First-principles data

Compound & Space group & Case & Theory & Calculated HOMO-LUMO gap [eV] \\
\hline
PbZnS2 & R3m & As substituting for S (3-fold site), 1 in 14 & r2SCAN+rVV10 & 0.000 \\
hexagonal mercury(II) sulfide & P6$_3$mc & - & PBE+D3(BJ) & 0.000 \\